Compound  Symmetry  Case  Theory  Remark  Result
LaYZnAl  Imm2  -  DFT-LDA  -  density of electronic states g(E) within roughly 0.4 eV on either side of the Fermi level 0.830 states/eV per atom
Ni2CuPt3Nb6  C2/m  at 20 GPa  r2SCAN meta-GGA  -  density of electronic states g(E) within roughly 0.4 eV on either side of the Fermi level 0.575 states/eV per atom
Pt4BaO8  R-3m  -  PBEsol+SOC  doubtful: a missing or small moment may come from starting with too little spin, or none  density of electronic states g(E) within roughly 0.4 eV on either side of the Fermi level 0.680 states/eV per atom
V2HfC2  Immm  -  r²SCAN+D3(BJ)  -  density of electronic states g(E) within roughly 0.4 eV on either side of the Fermi level 0.356 states/eV per atom
Al4GaInN4P2  Cm  -  MS1  -  density of electronic states g(E) within roughly 0.4 eV on either side of the Fermi level 0.057 states/eV per atom
In3Al2NAs4  Cm  -  r²SCAN+rVV10  -  density of electronic states g(E) within roughly 0.4 eV on either side of the Fermi level 0.032 states/eV per atom; mixing energy relative to In5NAs4 and Al5NAs4 in the Imm2 structure -9.583 meV atom⁻¹
PdNiV4  P2/m  -  SG4  -  density of electronic states g(E) within roughly 0.4 eV on either side of the Fermi level 1.060 states/eV per atom; mixing energy relative to V2Pd and V2Ni in the Fmmm structure 0.190 meV atom⁻¹
K2N2F  C2/m  -  optPBE-vdW  -  density of electronic states g(E) within roughly 0.4 eV on either side of the Fermi level 0.415 states/eV per atom
NbTa2N3  Ima2  -  HSE12s  -  density of electronic states g(E) within roughly 0.4 eV on either side of the Fermi level 0.087 states/eV per atom
InZnPd10  C2/m  -  optB86b-vdW  -  density of electronic states g(E) within roughly 0.4 eV on either side of the Fermi level 1.065 states/eV per atom
YLaH4  P4/nmm  2 + 2 superlattice  r²SCAN+SOC  -  density of electronic states g(E) within roughly 0.4 eV on either side of the Fermi level 0.255 states/eV per atom
Nb3TaSe8  R3m  -  HSE06+D3(BJ)  -  density of electronic states g(E) within roughly 0.4 eV on either side of the Fermi level 0.531 states/eV per atom; Γ-point frequency of the computational cell's topmost phonon branch 298.3 cm-1
Mg4Sr2Ba2Si3Ge  I4mm  -  DFT (PBEsol)  -  density of electronic states g(E) within roughly 0.4 eV on either side of the Fermi level 0.160 states/eV per atom; isotropic shear modulus μ (Hill approximation) 28.33 GPa; Young's modulus E in the Hill approximation 68.92 GPa; Γ-point frequency of the computational cell's topmost phonon branch 286.8 cm-1; mixing energy relative to BaSrMg2Si2 and BaSrMg2Ge2 in the P4mm structure -0.433 meV atom⁻¹; ν_VRH 0.216
Ga6AsP2Sb3  C2/m  on the lattice of In6AsP2Sb3  r2SCAN meta-GGA  -  density of electronic states g(E) within roughly 0.4 eV on either side of the Fermi level 0.409 states/eV per atom
Ag4O3  I41/amd  -  r²SCAN+D3(BJ)  -  density of electronic states g(E) within roughly 0.4 eV on either side of the Fermi level 0.417 states/eV per atom
B1 InN  -  -  DFT (PBEsol)  -  density of electronic states g(E) within roughly 0.4 eV on either side of the Fermi level 0.183 states/eV per atom; isotropic shear modulus μ (Hill approximation) 104.3 GPa; Young's modulus E in the Hill approximation 261.8 GPa; elastic constant C11 286.8 GPa; elastic constant C12 124.4 GPa; elastic constant C44 123.2 GPa
La6AsP3Se2  C2  -  DFT (PBEsol)  -  density of electronic states g(E) within roughly 0.4 eV on either side of the Fermi level 0.339 states/eV per atom; Γ-point frequency of the computational cell's topmost phonon branch 255.0 cm-1; mixing energy relative to La3As2Se and La3P2Se in the Immm structure 0.922 meV atom⁻¹
Al2AuAgLa8  I4/mmm  -  TM  -  density of electronic states g(E) within roughly 0.4 eV on either side of the Fermi level 1.018 states/eV per atom
Fe2CaSi2  Fmmm  -  HSEsol  -  density of electronic states g(E) within roughly 0.4 eV on either side of the Fermi level 0.451 states/eV per atom; spin polarization near the Fermi level -16.15 %; highest spin magnetic moment among all atomic sites 2.896 μ_B
Nb2CrMo3  R-3m  -  DFT (PBEsol)  -  density of electronic states g(E) within roughly 0.4 eV on either side of the Fermi level 1.107 states/eV per atom; isotropic shear modulus μ (Hill approximation) 44.15 GPa; Young's modulus E in the Hill approximation 124.7 GPa; Γ-point frequency of the computational cell's topmost phonon branch 375.6 cm-1; mixing energy relative to NbCr2 and NbMo2 in the Fd-3m structure 18.04 meV atom⁻¹; ν_VRH 0.412
GaInV10  C2/m  -  r2SCAN meta-GGA  -  density of electronic states g(E) within roughly 0.4 eV on either side of the Fermi level 0.901 states/eV per atom
B2 AlCo  Pm-3m  -  HSE06 hybrid DFT  -  density of electronic states g(E) within roughly 0.4 eV on either side of the Fermi level 0.233 states/eV per atom
Al8La3Sr  P3m1  -  DFT-LDA  -  density of electronic states g(E) within roughly 0.4 eV on either side of the Fermi level 0.622 states/eV per atom
InPdNb2Hf2  Pm  -  WC  -  density of electronic states g(E) within roughly 0.4 eV on either side of the Fermi level 0.847 states/eV per atom